First-principles data

[PET-OMat-S (machine-learned potential)] KNa2Au3AsP in #1: transverse elastic wave velocity in the polycrystal = 1.135 km s⁻¹, θD from elastic constants = 130.9 K
[evGW0@r2SCAN] Pb3ZnSSe3 in #38, at 1 gigapascals: theoretical energy band gap = 0.83 eV
[HSE06 hybrid DFT] Mg2HfGeO6 in #146, ε_[0001] = +1.2%, uniaxial: V/N = 10.6 Å3/atom
[SG4] rock-salt GaP in Fm-3m: formation energy = -0.08 eV atom⁻¹ [experiment: GaP (cubic, F-43m): formation enthalpy = -102.5 kJ/mol (298 K)]
[HSE06 hybrid DFT] Sn3Br4I2 in P-3m1, +2% biaxial strain in the (0001) plane, other dimensions held: theoretical minimum vertical band gap = 2.700 eV
[r2SCAN meta-GGA] Ru2CoCu5 in #156: density of electronic states g(E) within roughly 0.2 eV on either side of the Fermi level = 0.621 states/eV per atom, spin polarization ratio near the Fermi energy = 7.97 %, largest atomic spin magnetic moment = 1.894 Bohr magnetons
[mBEEF] Sc2AsSb in #166, ε_biax = +1.5% in the (10-10) plane: density of electronic states g(E) within roughly 0.2 eV on either side of the Fermi level = 0.155 states/eV per atom, average vF = 6.431 10⁵ m/s
[rVV10] NpH2 in #225, ε_biax = +1.6% in the (001) plane (remark: not the ground state): theoretical energy band gap = 0.00 eV
[r2SCAN+D3(BJ)] C12H8AuN5O3 in C2: formation energy = 0.01 eV atom⁻¹
[r2SCAN meta-GGA] CdSn4Se5 in I4/m, at 3 GPa: V/N = 25.3 Å3/atom
[r2SCAN meta-GGA] Na2MoF6 in #162: density of electronic states g(E) within roughly 0.2 eV on either side of the Fermi level = 0.889 states/eV per atom, spin polarization ratio near the Fermi energy = 100 %, largest atomic spin magnetic moment = 1.754 Bohr magnetons
[DFT-LDA] SnS2, sheet: electron effective mass m* = 0.36 m_e